{"formula": "magnesium indium selenide (MgIn₂Se₄)", "sg": "No. 11", "xc": "r2SCAN+rVV10", "density [g/cm³]": 4.93, "energy above the convex hull of competing phases [meV atom⁻¹]": 25, "cohesive energy Ec [eV per atom]": 3.45}
{"formula": "Li₂BeSnS₄", "sg": "No. 82", "xc": "r2SCAN", "density [g/cm³]": 2.84}